DFT results

CsNaZnO2 in C2/c; hybrid DFT (HSE06); computed bandgap 3.7 eV
WSnS4 in P-6m2, #187; rVV10; computed bandgap 0.0 eV
InZnY2 in P4/mmm, #123, ε_[001] = +1.2%, uniaxial; HISS; computed bandgap 0.0 eV
Sn6S5Se in P-3m1, #164, lattice parameters set to Pb6S5Se values; r2SCAN+SOC (remark: doubtful: so small a gap may close between the k-points); computed bandgap 0.1 eV
Mg2NaRbAs2 in P4mm, #99; PBE0; computed bandgap 2.1 eV
AlIn3N4 in Cm, #8, lattice parameters set to Ga3AlN4 values; SCAN0 (remark: doubtful); computed bandgap 1.6 eV
Li2ClI in I-42d, +1.5% biaxial strain in the (001) plane; AM05; computed bandgap 4.5 eV
Pt2TiZrSi2 in P-4m2, #115; hybrid DFT (HSE06); computed bandgap 1.7 eV